Simulation summary

According to r2SCAN+rVV10, with faces that a learned potential relaxed and DFT didn't, Cs2MnSe2 (space group Ibam) has a formation energy of a 5 nm nanoparticle from MLIP-relaxed slabs (no DFT relaxation) of -1.199 eV atom⁻¹.